DFT results

1. an isolated pair of neutral Mg and Zr atoms, lowest electronic state found, relative to the separate atoms: scalar-relativistic LDA (remark: not checked against measurements) interatomic potential at 1.1 Å 64.64 eV, interatomic potential at 1.2 Å 43.67 eV, interatomic potential at 1.3 Å 29.55 eV, interatomic potential at 1.4 Å 20.18 eV, interatomic potential at 1.5 Å 13.61 eV, interatomic potential at 1.6 Å 9.322 eV